compound & symmetry & method & result \\
\hline
SrLaBi$_2$S$_6$ & P2$_1$/c, No. 14 & r²SCAN+rVV10 & V$_{zz}$(Sr) 3.22 ×10²¹ V/m²; η$_Q$(Sr) 0.49; absolute value of eQV_zz/h at the strontium nucleus 23.8 MHz; highest-frequency Sr NQR line 3.88 MHz; V$_{zz}$(La) 6.20 ×10²¹ V/m²; η$_Q$(La) 0.19 \\
C$_{14}$H$_{12}$O$_8$S$_4$ & P$\bar{1}$, No. 2 & r²SCAN+rVV10 shifted to the HSE06 gap & n (λ = 589 nm, E at 38° to c) 1.47; real part of the refractive index at 589 nm with the electric field 23° off the b axis 1.72; refractive index n at 39° from [100] (λ = 589 nm) 2.12 \\
La$_3$NiIn & C2/m, No. 12 & r2SCAN & V$_{zz}$(Ni) 9.69 ×10²¹ V/m²; η$_Q$(Ni) 0.77; absolute value of eQV_zz/h at the nickel nucleus 37.9 MHz; highest-frequency Ni NQR line 20.8 MHz; V$_{zz}$(In) 7.34 ×10²¹ V/m²; η$_Q$(In) 0.85 \\
C$_4$H$_6$ON$_2$S$_2$ & P$\bar{1}$, No. 2 & r²SCAN+rVV10 & average Bader volume per C atom 8.4 Å^3; average Bader volume per H atom 5.9 Å^3; average Bader volume per O atom 14.3 Å^3; average Bader volume per N atom 13.6 Å^3; average Bader volume per S atom 27.7 Å^3 \\
TiCoIrZn & F-43m & r2SCAN & average volume per atom 13 Å³/atom \\
Sr$_2$IrBiN & P4/mmm, No. 123 & r²SCAN+rVV10 & V$_{zz}$(Sr) -2.99 ×10²¹ V/m²; η$_Q$(Sr) 0.92; absolute value of eQV_zz/h at the strontium nucleus 22.0 MHz; highest-frequency Sr NQR line 3.41 MHz; V$_{zz}$(Bi) 72.5 ×10²¹ V/m²; η$_Q$(Bi) 0.00 \\
CeBiPuO$_2$ & I4mm, No. 107 & r2SCAN & total magnetic moment per atom 1.1 μB/atom \\
Sr$_2$InSn$_2$ & C2/m, No. 12 & r2SCAN & number of electrons in occupied 5s states per In atom 1.3; indium 5s band centre (filled states only, Fermi level at zero) -5.98 eV; number of electrons in occupied 5p states per In atom 2.3; indium 5p band centre (filled states only, Fermi level at zero) -3.20 eV; number of electrons in occupied 5s states per Sn atom 1.6; tin 5s band centre (filled states only, Fermi level at zero) -7.26 eV \\